DFT results

DD-PBE0 on HSE06 geometries gives Rh on Ga's site in wurtzite GaN in P63mc (charge +1, spin 1/2, about C1 symmetry, nucleus: Ga with 4 N at 1.93 to 1.98 Å, 3.25 Å from the atom with the most spin) a C_Q(⁶⁹Ga) of 12.7 MHz and a spin-up minus spin-down electron count in the atom's Voronoi cell of 0.007 electrons. r²SCAN on HSE06 geometries predicts that W on Ga's site in beta-Ga2O3 in C2/m (charge 0, spin 3/2, on the Ga site with 6 O at a mean 2.00 Å, about Cs symmetry, nucleus: Ga with 4 O at 1.83 to 1.87 Å, 3.33 Å from the atom with the most spin) has a C_Q(⁶⁹Ga) of 18.5 MHz and a spin-up minus spin-down electron count in the atom's Voronoi cell of 0.006 electrons.